First-principles data

According to r²SCAN, CuFe3Zr8 (No. 21) has a μ_0M_s of 0.22 T and a spin polarization at the Fermi level of -29 %.

At the r²SCAN level, NbOsCsO6 (No. 74) shows a μ_0M_s of 0.17 T and a spin polarization at the Fermi level of 100 %.